compound; symmetry; case; method; result
niobium vanadium sulfide Nb3V3S8; Pm; +2.4% biaxial strain in the (100) plane; DFT-PBEsol; "longest S bond length in the first coordination shell 2.707 angstrom; strain perpendicular to the (100) plane -1.928 %"
Cd3HgSTe3; Pm; +1% biaxial strain in the (100) plane; DFT-PBEsol; "longest S bond length in the first coordination shell 2.660 angstrom; strain perpendicular to the (100) plane -0.788 %"
Ge5S2Se3; Immm; at 1 GPa; DFT-PBEsol; "longest S bond length in the first coordination shell 2.725 angstrom; volume strain ε_V -1.378 %"
niobium tungsten molybdenum sulfide NbWMo2S8; Pmm2; -; r²SCAN+D3(BJ); longest S bond length in the first coordination shell 2.458 angstrom
WMo3S4Se4; Pm; +1% biaxial strain in the (001) plane; rev-vdW-DF2; "longest S bond length in the first coordination shell 2.432 angstrom; strain perpendicular to the (001) plane -0.440 %"
Sn2SSe; Pmn21; +1.5% biaxial strain in the (010) plane; rev-vdW-DF2; "longest S bond length in the first coordination shell 2.720 angstrom; strain perpendicular to the (010) plane -0.792 %"
TlTi5S8; C2/m; -1.2% biaxial strain in the (001) plane; DFT-r2SCAN; "longest S bond length in the first coordination shell 2.519 angstrom; strain perpendicular to the (001) plane 1.090 %"
Sb2SSeI2; P21/m; -0.8% uniaxial strain along [001]; PBE+D3(BJ); "longest S bond length in the first coordination shell 2.686 angstrom; average transverse strain 0.204 %"
orthorhombic potassium tetrathioantimonate; -; +1% biaxial strain in the (001) plane; DFT-PBE; "longest S bond length in the first coordination shell 2.377 angstrom; strain perpendicular to the (001) plane -0.413 %"
LiScSTe; Pmm2; -; DFT-PBEsol; longest S bond length in the first coordination shell 2.489 angstrom
CdSbS2Br; C2/m; -3% uniaxial strain along [100]; DFT-r2SCAN; "longest S bond length in the first coordination shell 2.984 angstrom; average transverse strain 0.793 %"
HfPtS4; P2/m; -1.2% biaxial strain in the (100) plane; PBE+D3(BJ); "longest S bond length in the first coordination shell 2.527 angstrom; strain perpendicular to the (100) plane 1.021 %"